Simulation summary

RhSiSe in P21/c was studied in r²SCAN, where its high-frequency dielectric constant ε_∞ (r2SCAN) equals 17.55. Sc3AsSe2 in No. 166 was studied in r²SCAN, where its E_f equals -1.8 eV atom⁻¹. Na5Ca2N in R-3m was studied in r²SCAN, where its E_f equals -0.3 eV atom⁻¹. LiMnAu in No. 129 was studied in r²SCAN, from the Fermi surface, where its average Drude plasma frequency equals 4.29 eV. NaIO3 in R3c was studied in r²SCAN, where its net magnetic moment μ equals 0.0 μB per atom. RuZnSn in No. 43 was studied in r²SCAN, where its E_f equals -0.1 eV atom⁻¹. LaY3Rh3PtSbTe3 in No. 160 (temperature: 600, bands: hse06, carriers: holes, doping: 19) was studied in AMSET without the carriers' screening of phonons (r²SCAN's bands fitted to HSE06's, with spin-orbit coupling), where its Seebeck coefficient calculated with AMSET at 600 K and a hole concentration of 10¹⁹ cm⁻³ equals 279 uV/K, its maximum p-type power factor at 600 K from AMSET equals 34.8 μW/(cm K²), its AMSET best-axis power factor S²σ at optimal hole doping at 600 K equals 38.2 μW/(cm K²), its AMSET p-type PF_best/PF_worst at 600 K and the optimal doping for the best axis equals 1.4 and its maximum p-type thermoelectric figure of merit at 600 K (assumed κ_L) equals 1.01. Within Ziman's formula (on r²SCAN's electron-phonon coupling, with PBEsol's spin-orbit correction), ThSi2 in No. 191 (spin-orbit: if heavy) is found to have a phonon-limited TCR at 300 K (r2SCAN, including any SOC correction) of 0.391 % per K. TiSnF6 in No. 1 was studied in r²SCAN, where its high-frequency dielectric constant ε_∞ (r2SCAN) equals 2.92. Mg2TiO3 in No. 194 was studied in r²SCAN, where its shear modulus G equals 158 GPa and its Young modulus equals 373 GPa. a (02-21)-oriented NdN surface in No. 160 was studied in r²SCAN+rVV10, where its γ_surf equals 1.7 J m-2. a (010)-oriented α-PbO2-type MnF2 surface was studied in r²SCAN, where its γ_surf equals 0.6 J m-2. BaOs4B4 in No. 86 was studied in r²SCAN, where its E_f equals -0.2 eV atom⁻¹. TiVO3 in No. 161 was studied in r²SCAN, where its crystallographic density D_x equals 4.77 g/cm³, its signed distance to the hull of all other phases (positive above) equals -24 meV/atom and its E_coh equals 6.56 eV atom⁻¹. Ca4Sc2O5 in No. 164 was studied in r²SCAN, where its E_f equals -2.8 eV atom⁻¹. MnSnGeO5 in P-1 was studied in r²SCAN+U, where its E_f equals -2.0 eV atom⁻¹.